Computed values

Within DFT (LDA), tetragonal W-Rh compound W4Rh (space group I4/m) is found to have a density of states within about 0.2 eV of the Fermi energy of 1.042 states/eV per atom.
tetragonal Ca-Al compound Ca3Al (space group P4/mmm) (lattice fixed to that of Ca3Mg) was studied in DFT (LDA) (remark: doubtful), where its density of states within about 0.2 eV of the Fermi energy equals 1.404 states/eV per atom.
cubic Zr-Pd-Ga compound ZrPd2Ga (space group Fm-3m) was studied in TM, where its density of states within about 0.2 eV of the Fermi energy equals 0.663 states/eV per atom and its Fermi velocity averaged over the Fermi surface equals 3.734 10⁵ m/s.
Within AM05, rhombohedral Ba-Mg-In compound Ba2Mg3In (space group R-3m) (lattice fixed to that of Ba2Mg3Al) is found to have a density of states within about 0.2 eV of the Fermi energy of 0.818 states/eV per atom.
RhPdO2 delafossite (under uniaxial strain of -3% in the [11-20] direction) was studied in revTPSS, where its density of states within about 0.2 eV of the Fermi energy equals 0.150 states/eV per atom.
tetragonal Mg-Y-Li compound MgY2Li (space group P4mm) was studied in DFT-r2SCAN, where its density of states within about 0.2 eV of the Fermi energy equals 1.203 states/eV per atom, its Fermi velocity averaged over the Fermi surface equals 2.252 10⁵ m/s, its orientationally averaged unscreened plasma frequency equals 2.993 eV, its intraband plasma frequency ωp (E ∥ ab) equals 3.203 eV, its unscreened plasma frequency along c equals 2.521 eV and its (ρλ)_avg over directions equals 14.97 10⁻¹⁶ Ω m².
Within TM, tetragonal yttrium bismuth oxide (Y2BiO2) (space group I4/mmm) is found to have a density of states within about 0.2 eV of the Fermi energy of 0.122 states/eV per atom.
Within optB86b-vdW, orthorhombic Mn-Co-Pt-Ni compound MnCoPtNi (space group Pmmm) (-0.75% equibiaxial strain in (001)) is found to have a density of states within about 0.2 eV of the Fermi energy of 1.149 states/eV per atom, a Fermi velocity averaged over the Fermi surface of 2.639 10⁵ m/s, a spin polarization ratio near the Fermi energy of 33.64 %, a largest local spin magnetic moment μ_spin of 2.872 Bohr magnetons, an E_strained − E_unstrained of 1.511 meV per atom and a ⟨σ∥⟩ (tension positive) of -2.515 GPa.
cubic Mo-Zn compound MoZn7 (space group Fm-3m) was studied in rSCAN, where its density of states within about 0.2 eV of the Fermi energy equals 0.275 states/eV per atom.
rhombohedral tantalum niobium molybdenum phosphide (TaNbMoP3) (space group R3) was studied in DFT-PBEsol, where its density of states within about 0.2 eV of the Fermi energy equals 0.413 states/eV per atom, its arithmetic mean of the Voigt and Reuss shear moduli equals 134.3 GPa, its Young's modulus (Voigt–Reuss–Hill average) equals 333.6 GPa, its elastic stiffness coefficient c11 equals 318.2 GPa, its elastic stiffness coefficient c12 equals 115.3 GPa and its elastic stiffness coefficient c13 equals 170.3 GPa.
Within DFT (LDA), Y2Sc2Se3S (space group Pm) (-2% biaxial strain in the (001) plane) is found to have a density of states within about 0.2 eV of the Fermi energy of 0.291 states/eV per atom, an E_strained − E_unstrained of 8.041 meV per atom and a ⟨σ∥⟩ (tension positive) of -3.198 GPa.
orthorhombic ordered Zr0.5Ti0.5Zn2 (space group Pmmm) was studied in DFT-PBEsol, where its density of states within about 0.2 eV of the Fermi energy equals 0.850 states/eV per atom, its arithmetic mean of the Voigt and Reuss shear moduli equals 64.25 GPa, its Young's modulus (Voigt–Reuss–Hill average) equals 162.1 GPa, its orientationally averaged unscreened plasma frequency equals 3.989 eV, its (ρλ)_avg over directions equals 11.15 10⁻¹⁶ Ω m² and its Poisson's ratio from the Hill-averaged bulk and shear moduli equals 0.262.